First-principles data

Crystal & Symmetry & Case & Functional & Result & measured \\
\hline
LaSi2NbO8 & I-4m2 & (100) surface, 10.3 Å film & DFT-LDA & E_vac − E_CBM 4.8 eV & - \\
rhombohedral Ti2Si3C5 & R3m, rhombohedral & N incorporated on the C sublattice (N_C) (site 3 of 5), doped with 20% nitrogen & GGA-PBEsol & theoretical largest eigenvalue gap in the neighborhood of the Fermi level 0.601 eV; theoretical energy separation between the highest filled and lowest empty states 0.000 eV & - \\
tetragonal BaCdAsF(100) & P4/nmm, tetragonal & 6.6 Å thick film & PBE0@PBE & theoretical Eg^dir 2.032 eV & - \\
Fe2P-type Pd2Ge & - & - & GGA-PBEsol & cell parameter a 6.697 angstrom; unit cell dimension c 3.415 angstrom; ρ_calc 10.72 g/cm³; average nearest-neighbor distance 2.521 angstrom; average distance from Ge to its 9 nearest neighbors 2.584 angstrom & a = 6.712, c = 3.408 Å (Fe2P type), density 10.69 g/cm³ (Fe2P type, X-ray density) \\